According to PBEsol on r2SCAN+rVV10 geometries, a freestanding ZrO<sub>2</sub> membrane with (111) faces and 3 cation layers, derived from the polar oIII polymorph (Pca2_1) (polar direction c, 46 Å² surface cell with 1 F⁻ attached to the positive face and 1 O exchanged for F on the negative face) (remark: not checked against measurements) has a surface formation energy (mean of both faces, relative to the crystal and free HF and H2O at 0 K) of 0.8 J/m², an E<sub>rel</sub> w.r.t. bulk monoclinic P21/c, HF(g) and H<sub>2</sub>O(g) at 0 K of 421.7 meV per cation, a parent bulk phase energy with the monoclinic (P21/c) bulk set to zero of 52.3 meV per cation, a formation energy per surface charge pair from the bare film and HF, with H<sub>2</sub>O as byproduct (negative values are favorable) of -2.606 eV and a vacuum level difference between the polar faces (positive minus negative) of 0.29 eV.

At the r2SCAN+rVV10 level, a slab model of the monoclinic HfO<sub>2</sub> (011) surface (P21/c, free-standing, 3 cation layers) (bare surfaces) (remark: not checked against measurements) shows a surface formation energy (mean of both faces) of 2.1 J/m², an energy difference E − E<sub>m</sub> (m: bulk monoclinic P21/c phase) of 1622.4 meV per cation and a magnitude of the vacuum potential step across the slab of 0.65 eV.

At the PBEsol on r2SCAN+rVV10 geometries level, a free-standing (112) film of 3 cation layers cut from tetragonal (P42/nmc) Hf0.5Zr0.5O2 (indexed on a 3.6 × 3.6 × 5.2 Å cell, Hf and Zr in alternate planes, bare, held to its symmetry) (remark: not checked against measurements; keeps its phase only while its symmetry is held) shows a surface formation energy (mean of both faces) of 1.8 J/m², an energy difference E − E<sub>m</sub> (m: bulk monoclinic P21/c phase) of 1462.9 meV per cation and a magnitude of the vacuum potential step across the slab of 0.00 eV.